First-principles data

Calculations on Zn(Ga) in ZnGaAsS (R3m) with the study of a defect (r2SCAN, against HSE06's band edges) yield a defect formation energy at mid-gap under the most favorable growth conditions of -0.13 eV. With the study of a defect (r2SCAN+rVV10, against HSE06's band edges), we obtain for interstitial Na in Ag2CdGeTe3Se (Cm) a defect formation energy at mid-gap under the most favorable growth conditions of 0.95 eV and an interstitial E_f at EF = Eg/2 (elemental chemical potential) of -1.09 eV. Calculations on In(Ti) in TiSiO4 (F-43m) with the study of a defect (r2SCAN, against HSE06's band edges, with one trapped carrier's self-interaction removed) yield a defect formation energy at mid-gap under the most favorable growth conditions of 1.50 eV. Calculations on Ga(Sn) in rutile SnO2 (P42/mnm) with the study of a defect (r2SCAN, against HSE06's band edges, with one trapped carrier's self-interaction removed) yield a defect formation energy at mid-gap under the most favorable growth conditions of 1.63 eV. Calculations on O(i) in post-perovskite MgGeO3 (Cmcm) with the study of a defect (r2SCAN, against HSE06's band edges) yield a defect formation energy at mid-gap under the most favorable growth conditions of 3.28 eV and an interstitial E_f at EF = Eg/2 (elemental chemical potential) of 2.18 eV. With the study of a defect (r2SCAN, against HSE06's band edges), we obtain for As(Ge) in Sn3GeO5 (P21) a defect formation energy at mid-gap under the most favorable growth conditions of 1.56 eV. Calculations on In(Si) in SiTeS (P21/c) with the study of a defect (r2SCAN+rVV10, against HSE06's band edges, with one trapped carrier's self-interaction removed) yield a defect formation energy at mid-gap under the most favorable growth conditions of 1.10 eV. With the study of a defect (r2SCAN+rVV10, against HSE06's band edges), we obtain for Fe(i) in Bi7RhBr8 (P21/c) a defect formation energy at mid-gap under the most favorable growth conditions of 1.46 eV and an interstitial E_f at EF = Eg/2 (elemental chemical potential) of 1.46 eV. Calculations on Cu(Mg) in Mg3CdSe4 (P-43m) with the study of a defect (r2SCAN+rVV10, against HSE06's band edges) yield a defect formation energy at mid-gap under the most favorable growth conditions of 0.73 eV. Calculations on F(i) in Cd4SeS3 (Pmn21) with the study of a defect (r2SCAN, against HSE06's band edges) yield a defect formation energy at mid-gap under the most favorable growth conditions of 0.93 eV and an interstitial E_f at EF = Eg/2 (elemental chemical potential) of -2.05 eV. Calculations on Na(i) in Ruddlesden–Popper Sr4Ti3O10 with the study of a defect (r2SCAN, against HSE06's band edges) yield a defect formation energy at mid-gap under the most favorable growth conditions of 0.38 eV and an interstitial E_f at EF = Eg/2 (elemental chemical potential) of 0.38 eV. Calculations on Co(i) in Al4SnO7 (Pmn21) with the study of a defect (r2SCAN, against HSE06's band edges) yield a defect formation energy at mid-gap under the most favorable growth conditions of 1.24 eV and an interstitial E_f at EF = Eg/2 (elemental chemical potential) of 1.24 eV.